Compound	Symmetry	Case	Method	Remark	Result
CaBaGeS4	#11	-	GGA-PBEsol	-	average electron effective mass 0.69 mₑ
Al3GaMn	#74	spins ferromagnetic	SOGGA	-	average volume per atom 15.1 Å³ per atom
C8H9N3O2Se2	#2	-	DFT-LDA	doubtful	harmonic mean of the directional hole effective masses 7.714 mₑ
BiLuY	#129	-	GGA-PBEsol	-	formation enthalpy -0.66 eV atom⁻¹
In2RuZr6	#189	-	OFR2	-	density of states N(E) averaged over approximately EF ± 0.2 eV 1.137 states/eV per atom
Sn2VS2Se4	#12	on the lattice of TaSn2S2Se4	rev-vdW-DF2	-	density of states N(E) averaged over approximately EF ± 0.2 eV 0.500 states/eV per atom; spin polarization around the Fermi energy 49.04 %; maximum local spin moment 0.827 μ_B
TiPt2S3Se3	P3m1	+1.6% biaxial strain in the (0001) plane	rev-vdW-DF2	-	density of states N(E) averaged over approximately EF ± 0.2 eV 0.241 states/eV per atom; strain energy per atom 4.689 meV/atom; average in-plane normal stress (+ tensile, − compressive) 2.326 GPa
ordered BaIn2.5Al1.5	#115	-	r²SCAN	-	lattice parameter a 4.840 Å; cell parameter along the c axis 11.74 Å; mass per unit volume 5.612 g/cm³; average nearest-neighbour interatomic distance 2.984 Å; distance from aluminum to the closest atom in its first coordination shell 2.734 Å; distance from Al to its farthest first-shell neighbor 2.804 Å
AgGe2P3	#9	-	HSE	-	calculated smallest direct gap 0.631 eV
Au2Ca2AsSb	#156	-	r²SCAN	-	lattice parameter a 4.536 Å; cell parameter along the c axis 8.074 Å; mass per unit volume 7.743 g/cm³; average nearest-neighbour interatomic distance 2.823 Å; distance from antimony to the closest atom in its first coordination shell 2.641 Å; distance from Sb to its farthest first-shell neighbor 2.641 Å
MgSiSe3	#15	-	GGA-PBEsol	-	harmonic mean of the directional hole effective masses 1.129 mₑ
Bi2Ca2Sr2Se	#139	at 1 GPa	HSE	-	calculated smallest direct gap 0.973 eV; median ħω of optical transitions 3.141 eV